Computed values

Within r²SCAN+SOC, HfZrSnC (space group P-6m2) is found to have a N(E) within ~0.2 eV of EF of 0.365 states/eV per atom.
Within vdW-DF-cx, HfPdAgZn (space group F-43m) is found to have a N(E) within ~0.2 eV of EF of 0.615 states/eV per atom and an avg. Fermi velocity vF of 4.724 10⁵ m/s.
MgLaNi2Sb2 (space group P-3m1) (at the lattice parameters of MgLaNi2As2) was studied in DFT (r2SCAN), where its N(E) within ~0.2 eV of EF equals 0.457 states/eV per atom.
Within MGGAC, LaCu3B (space group Pm-3m) (at the lattice parameters of LaRh3B) is found to have a N(E) within ~0.2 eV of EF of 0.565 states/eV per atom.
Within rev-vdW-DF2, BaAuAl2Ge (space group I4mm) is found to have a N(E) within ~0.2 eV of EF of 0.284 states/eV per atom.
Within vdW-DF3-opt1, Ti6GaO (space group R-3) is found to have a N(E) within ~0.2 eV of EF of 0.926 states/eV per atom.
Mg3Pt2Au (space group P4/mmm) (biaxially strained by +1.5% in the (110) plane) was studied in DFT (LDA), where its N(E) within ~0.2 eV of EF equals 0.250 states/eV per atom.
Within DFT (r2SCAN), Ta2TiMoP4 (space group Pmm2) is found to have a N(E) within ~0.2 eV of EF of 0.216 states/eV per atom.